formula  method  Ti-C distance (new bond in the first product) [Å]  Ti-C Mayer bond order (new bond in the first product)  Hirshfeld charge on the Ti in the first product [e]  Al-F distance (new bond in the second product) [Å]  Al-F Mayer bond order (new bond in the second product)  Hirshfeld charge on the Al in the second product [e]
gas-phase formation of Ti(CH₃)₂F₂ and Al(CH₃)₂F from Ti(CH₃)F₃ and Al(CH₃)₃ via ligand exchange  ωB97X-D3(BJ)  2.04  1.12  0.66  1.67  1.06  0.65